DFT results

r2SCAN+rVV10 gives Lu$_2$YBiO$_6$ (R3) a formation energy from the elements of -3.23 eV/atom.
HSE06 predicts that BaPtSn2 (R-3m) has a formation energy from the elements of -0.82 eV/atom.
PET-MAD-S 1.6 (machine-learned potential) predicts that Ti$_4$Si$_3$Pt (Cmmm) has a formation energy from the elements of -0.71 eV/atom.
vdW-DF2 predicts that InGeTe$_2$ (R-3m) has a formation energy from the elements of -0.19 eV/atom.
HSE06 predicts that Pt$_6$InGe (P4/mmm) has a formation energy from the elements of -0.47 eV/atom.
r2SCAN predicts that K$_2$AgYI$_6$ (R3) has a formation energy from the elements of -1.52 eV/atom.
AM05+SOC gives PtAl$_3$ (Pm-3m) a formation energy from the elements of -0.45 eV/atom.
RPA@r2SCAN predicts that SrPb$_2$F$_6$ (Immm) has a formation energy from the elements of -3.05 eV/atom.
Measurements on BaSiF6 (R-3m) find a formation enthalpy of -2894 kJ/mol (298 K). PET-MAD-S 1.6 (machine-learned potential) predicts that BaSiF$_6$ (barium fluosilicate) (R-3m) has a formation energy from the elements of -3.86 eV/atom.
rVV10 predicts that Mo$_3$S$_5$Te (Cm) has a formation energy from the elements of -0.83 eV/atom.
PBEsol gives Mg$_3$Y$_2$O$_6$ (R3m) a formation energy from the elements of -2.97 eV/atom.
PET-OMat-S (machine-learned potential) gives Ga6N5As (P31m) a formation energy from the elements of -0.34 eV/atom.
HSE06 predicts that Ta$_4$Nb$_3$V (P4/mmm) (remark: doubtful: it includes the strain energy of another functional's geometry) has a formation energy from the elements of 0.02 eV/atom.
optB88-vdW predicts that LiCuZnSnS$_2$Se$_2$ (P1) has a formation energy from the elements of -0.71 eV/atom.
MACE-MPA-0 (machine-learned potential) predicts that Cr$_3$Co$_4$Zn (R-3m) has a formation energy from the elements of 0.12 eV/atom.
PET-MAD-S 1.6 (machine-learned potential) gives K$_2$AgF$_5$ (P4/mmm) a formation energy from the elements of -2.13 eV/atom.